{"formula": "O-decorated V_N near the interface between Al2O3 and GaN(0001)", "case": "d = 1.5 Å into GaN, interface 1: Ga-polar GaN(0001)/Al2O3", "xc": "HSE06", "remark": "one site in one model; its depth differs with its charge; not checked against measurements", "binding energy (positive if bound) relative to a free O atom (charge -1 before and after) [eV]": 6.82}